crystal; symmetry; case; theory; remark; energy of substitution [eV]
clinopyroxene CoGeO3; -; gallium dopant on a germanium site, 1 of 8 replaced; DFT-PBEsol; -; -0.73
IrGe4; P3121; antimony dopant on an iridium site, 1 of 6 replaced; r2SCAN+SOC; doubtful: it includes the strain energy of another functional's geometry; 3.75
SrCu2O4; I41/a; Ni substituting for Cu, 1 in 8; DFT-PBEsol; -; -0.51
PtSrAs; I41md; calcium dopant on a strontium site, 1 of 10 replaced; MACE-MPA-0 (machine-learned potential); -; 0.07
Al3Ni2La; P6/mmm; strontium dopant on a lanthanum site, 1 of 9 replaced; DFT-r2SCAN; -; 1.27
Sc4GeAsTe2; P2/m; Al substituting for As, 1 in 4; PET-MAD-S 1.6 (machine-learned potential); -; 3.64
SnTi2ZrS8; P2/m; antimony dopant on a tin site, 1 of 4 replaced; vdW-DF-cx; doubtful: it includes the strain energy of another functional's geometry; 0.64
fcc Cu; -; substitutional germanium, 1 of 27 replaced; DFT-r2SCAN; doubtful; 0.12
Ag3TeSe3Br; R3m; As substituting for Se, 1 in 12; vdW-DF-C09; doubtful: it includes the strain energy of another functional's geometry; 0.86
zinc-blende InAs; F-43m; Au substituting for In, 1 in 16; DFT-r2SCAN; doubtful; 1.77
Sr3Mg2; P4/mbm; Ba substituting for Sr (4-fold site), 1 in 18; AM05; doubtful: it includes the strain energy of another functional's geometry; 0.05
Co2Ti5; P-1; scandium dopant on a titanium site (12-fold site), 1 of 20 replaced; DFT-HSE06; doubtful: the cell isn't fully relaxed; 0.73
ZrPdSi; Pnma; Y substituting for Zr, 1 in 8; DFT-r2SCAN; -; 0.34
D022 Al3V; I4/mmm; mercury dopant on an aluminum site (site 2 of 2), 1 of 27 replaced; DFT-HSE06; -; 1.49
SnAg2STe2; Cm; selenium dopant on a tellurium site, 1 of 12 replaced; DFT-PBEsol; -; -0.22
HfK2TeO6; Fm-3m; tantalum dopant on a hafnium site, 1 of 4 replaced; AM05; doubtful: it includes the strain energy of another functional's geometry; 2.06
Zn7CdS8; Pm; phosphorus dopant on a sulfur site (site 6 of 8), 1 of 16 replaced; MACE-MPA-0 (machine-learned potential); -; 1.54
L21 AlFeCo2; -; germanium dopant on an aluminum site, 1 of 8 replaced; DFT-r2SCAN; -; 0.47
AuYSi; P63mc; zirconium dopant on an yttrium site, 1 of 8 replaced; PET-OMat-S (machine-learned potential); -; 0.99
thortveitite-type Sc2Ge2O7; C2/m; Pb substituting for Sc, 1 in 6; DFT-r2SCAN; -; 7.38
W3MoCu2Al10; P4/mmm; Pb substituting for Al (next to 6 Al, 2 Cu, 1 Mo and 3 W), 1 in 20; DFT-PBEsol; -; 2.48
Sr3Ga3Si2SbO14; P321; In substituting for Ga, 1 in 6; r2SCAN+rVV10; -; 1.22
Pt3TeSe5; -; bismuth dopant on a tellurium site in a sheet, 1 of 4 replaced; DFT-PBEsol; -; 1.02
AlB2; P6/mmm; rhodium dopant on an aluminum site, 1 of 18 replaced; DFT-HSE06; doubtful; 0.17